DFT results

Within r2SCAN, S at the Σ3 (112)[1-10] symmetric tilt grain boundary in fcc Rh (one solute atom per 0.71 nm²) (remark: this method missed its lab check) is found to have a solute segregation energy to the lowest-energy site from a substitutional site in bulk Rh (negative if bound) of -1.24 eV.
the aqueous Si(OH)3-OSiF3 + OH⁻ reaction (Si–O cleavage, SiO2 cluster model) (3 additional explicit water molecules, 1 M etchant, associative pathway, not the lowest path found) was studied in LC-ωPBE-D3(BJ)/SMD//B3LYP-D4 (remark: this method missed its lab check), where its Gibbs free energy barrier at 25 °C (largest rise from the reactants or any preceding minimum) equals 65.3 kJ mol⁻¹.
Within HSE06//r²SCAN+rVV10, the reaction OH(surface) + 1/2 Cl2(g) → Cl(surface) + 1/2 O2(g) + 1/2 H2(g) on hydroxyl-covered MgO(111) with a starting bridging OH coverage of 13.1 nm⁻², after ligand exchange of 1.1 OH per nm² for Cl (surface area of 0.92 nm² per cell) (remark: not checked against measurements) is found to have a mean energy change of the reaction on going from zero to this coverage of 1.23 eV.
NiSi (nickel monosilicide) (Pmmn, no. 59) (axes labelled so that a is shorter than b) was studied in r²SCAN + spin-orbit coupling (remark: not checked against measurements), where its ballistic conductance per unit area across the (001) plane equals 0.599 ×10¹⁵ S/m², its ballistic conductance per unit area across the (100) plane equals 0.510 ×10¹⁵ S/m², its ballistic conductance per unit area across the (010) plane equals 0.486 ×10¹⁵ S/m², its ballistic conductance per unit area across the (110) plane equals 0.503 ×10¹⁵ S/m², its ballistic conductance per unit area across the (101) plane equals 0.574 ×10¹⁵ S/m² and its ballistic conductance per unit area across the (011) plane equals 0.552 ×10¹⁵ S/m².
Within PBE0-D3(BJ), gaseous LaCp2Cl is found to have a dipole moment of the molecule, μ of 3.27 D, an energy of the highest-lying occupied molecular orbital of -6.80 eV, a theoretical ε_LUMO − ε_HOMO of 5.09 eV, a ZPE of 440.2 kJ mol⁻¹, a standard molar entropy S°_m(298 K) of 481 J/(mol K) and a harmonic IR peak position of the most intense band of 792 1/cm.
MoO2Cl2 adsorbed on a full inhibitor layer of hexanethiol (bound by HexSH → C6H13* + S* + ½ H2; 2.6 per nm²), less one molecule per cell, on bare Mo(110) surface (A = 1.54 nm² per cell) was studied in optB88-vdW//r²SCAN+rVV10 (remark: not checked against measurements; the inhibitors move aside, over an unknown barrier), where its adsorption energy for molecular (undissociated) adsorption, negative if favorable equals -4.22 eV.
Within r²SCAN+rVV10//rev-vdW-DF2, Al(N(CH3)2)2(Me-amd)* → Al(N(CH3)2)(Me-amd)* + N(CH3)2* on the Al/Rh-terminated RhAl(110) surface (Me-amd: N,N'-dimethylacetamidinate) (remark: this method puts whole depositions too far uphill) is found to have a ΔE_rxn (species adsorbed separately) of -0.26 eV.
Within r2SCAN, Ir at a substitutional site (Ir_{Au}) in face-centered cubic gold (remark: the same calculation in PBEsol missed its lab check) is found to have a triply degenerate eigenvalue of the elastic dipole tensor (> 0 for dilatation of the crystal) of -3.4 eV.
Within PBE0-D3(BJ)//ωB97X-D3(BJ), the gas-phase dissociation Rh(MeCp)(C2H4) → Rh(MeCp) + C2H4 (remark: not checked against measurements) is found to have a bond dissociation energy D_0 of 1.96 eV.
S in place of one Al atom 5.8 Å below the Al-terminated RuAl(100) surface was studied in rev-vdW-DF2, where its S height above the topmost atoms of the clean surface equals -5.79 Å, its off-site displacement of S equals 0.00 Å, its distance from the sulfur atom to its nearest ruthenium neighbor equals 2.48 Å, its distance from the sulfur atom to its nearest aluminum neighbor equals 2.99 Å, its net charge on sulfur (Bader partitioning) equals -0.49 e and its maximum relaxation distance of any host atom equals 0.11 Å.
A Zn vacancy (V_{Zn}) in InGaZnO4 (IGZO) (P2/m, no. 10) (Ga and Zn ordered in rows, charge -1, spin 1/2, about Cs symmetry, nucleus: O with 1 Zn at 2.02 Å and 3 In at 2.15 to 2.19 Å, 2.71 Å from the atom with the most spin) was studied in PBEsol on HSE06 geometries (remark: this charge is never the stable one; the sign means little, as η is near 1), where its ¹⁷O NQCC equals 0.61 MHz.
Within r²SCAN+rVV10, polar orthorhombic (Pca21) ZrO2 with Ce on 6.25% of the cation sites (epitaxially strained to the (111) plane of the polar phase at +3% biaxial strain, in its own lowest-energy orientation, single Zr30Ce2O64 SQS) is found to have a cell volume divided by the number of cation sites of 35.55 Å³ and a half the trace of the in-plane stress tensor (tensile positive) of 8.0 GPa.
The Al-C pair (Al on Ru's site and interstitial C) in Ru (P63/mmc) (96-site supercell, 2.07 Å apart, sharing 2 host neighbours, C beside 5 Ru) was studied in RPBE on rescaled r²SCAN geometries (remark: not checked against measurements; the interaction reaches far, so further shells and periodic images may matter), where its binding energy of the complex (positive if association is favoured) equals 0.053 eV.
the gas-phase reaction TeMePh → TeMe + Ph was studied in ωB97M(2)//PBE0-D3(BJ) (remark: not checked against measurements; spin-orbit coupling is treated only roughly), where its bond dissociation enthalpy (BDE) at 298 K equals 271.9 kJ mol⁻¹.
Within rev-vdW-DF2, the band of the bend of OH bonded to Mo and Zn (the lower in wavenumber of 2 such; one mode per cell) at the reacting site after the step O-H* + MoO2Cl2 → O-MoO2Cl* + HCl on ZnO(0001) (wurtzite, hydroxylated, bridging OH 5.6/nm²) (in-plane cell area of 1.1 nm²) (remark: such values missed their lab check in r2SCAN+rVV10; the slab has an unscreened polarization field; the product may have lower forms) is found to have a harmonic vibrational frequency of 504 1/cm.
one Ru atom filling a single Ta vacancy 3.3 Å beneath the Si-terminated (10-12) facet of TaSi2 was studied in RPBE on rescaled rev-vdW-DF2 geometries (remark: the same calculation in rev-vdW-DF2 missed its lab check on pure metals), where its E_sub (Ru replacing Ta, solid Ru and Ta as references) equals 0.37 eV and its segregation energy relative to the equivalent site 4.2 Å below the surface (negative if this site is favored) equals -0.28 eV.
the CoSi(100) slab with one F atom substituted at the Co site 3.0 Å below its Co/Si-terminated surface (F moves off-site on relaxation) was studied in RPBE on rescaled rev-vdW-DF2 geometries (remark: the same calculation in rev-vdW-DF2 missed its lab check on pure metals; the clean slab may be magnetic), where its substitution energy with F referenced to HF(g) − ½ H2(g) and Co to ferromagnetic bulk Co equals 3.59 eV.
Within r²SCAN+rVV10, a surface W atom (bonded to H and 10 W; level with the adsorbate-free surface's top heavy atom; one of 2 alike) beside reacted SiHMe3 (split into C3H9Si (on W) and H (on W)) on pristine W(110) (surface coverage 0.88 nm⁻²) (remark: other products may be lower) is found to have a W–H bond length of 2.02 Å, a shortest W–W bond length of 2.69 Å and a length of the longest tungsten–tungsten bond of 3.17 Å.
Ti(OiPr)4 adsorbed on bare β-Ga2O3(010) (coverage 0.49 per nm², intact) was studied in r²SCAN+rVV10 (remark: the surface is metastable, as it has a lower form), where its adsorbate net charge from Bader analysis equals 0.06 e and its vacuum level shift upon adsorption equals -1.10 eV.
one excess Ga atom in organosilicate low-k dielectric (SiCOH) with 1/4 of bridges as CH2 (charge +1, Fermi level at the gap centre, ⟨lowest-energy site⟩ averaged over the simulation cells) was studied in PBEsol on r²SCAN geometries (remark: not checked against measurements; the glass is a bond-switching model), where its formation energy with μ_Ga = E(bulk Ga) equals 1.60 eV and its solution energy (atomic Ga reference) equals -1.46 eV.
CsCl-type MgPd was studied in r2SCAN (remark: the lattice has imaginary phonons at 295 K in one or more functionals), where its a equals 3.154 Å. As measured, MgPd (Pm-3m) has a = 3.17 Å (B2).
The reaction O-H* + HfCp(NMe2)3 → O-Hf(C5H5)(NMe2)2* + HNMe2 (HfCp(NMe2)3 = (cyclopentadienyl)tris(dimethylamido)hafnium) at a full inhibitor layer of butyl(dimethylamino)dimethylsilane (bound by SiMe2(nBu)(NMe2) + H* → SiC6H15* + C2H7N; 2.5 per nm²) on amorphous HfO2 with 6.7 OH per nm² (1.19 nm² cell) was studied in HSE06-D3(BJ)//r²SCAN+rVV10 (remark: not checked against measurements; from a constrained structure, not a true saddle; one patch of a glass that a learned potential made), where its apparent barrier (transition state vs. separated reactants) equals 5.76 eV, its activation energy E_a referenced to the adsorbed state equals 6.58 eV and its inhibitor-induced shift in transition-state energy (inhibited minus uninhibited surface, each at its best site) equals 7.51 eV.
An Al vacancy next to C at the Al position (V_{Al}–C_{Al}) in α-alumina (R-3c, no. 167) (charge +1, spin 3/2, about C1 symmetry, nucleus: O with 4 Al at 1.86 to 2.04 Å, 6.26 Å from the atom with the most spin) was studied in HSE06 (remark: a state with opposed spins is lower; the ground state is unsure), where its principal component of A(¹⁷O) with the smallest absolute value equals -1.46 MHz, its principal component of A(¹⁷O) with the second-largest magnitude equals -1.48 MHz, its ¹⁷O HFC principal value A_ii (greatest in magnitude) equals -25.4 MHz and its core spin-polarisation contribution to A_iso(¹⁷O) equals 6.52 MHz.
Within r²SCAN+rVV10, GaN (wurtzite), Si content 18.8% of cation sites, compensating cation vacancies 6.25% of cation sites (stress-free, single Ga36Si9N48 special quasirandom structure, collective polarization reversal through the hexagonal-BN-like intermediate) is found to have a transition-state cell volume normalized per cation site of 21.19 Å³, a c/a at the transition state of 1.450 and a theoretical band gap (at the transition state) of 2.0 eV.